Calculated properties

Compound & Space group & System & Functional & Energy of substitution [eV] \\
\hline
La2Pt3AgGe4 & C222 & Zn substituting for Ge (site 3 of 3), 1 in 12 & r2SCAN & 0.63 \\